Computed values

Within PBEsol, ordered Zn0.25Hg0.75S0.75Se0.25 [#160] is found to have a formation energy of -0.3 eV per atom. Cr3Si [#225] was studied in optB88-vdW (remark: doubtful), where its formation energy equals -0.1 eV per atom. In the lab, Cr3Si (Pm-3n) shows a formation enthalpy of -30 kcal/mol (298 K).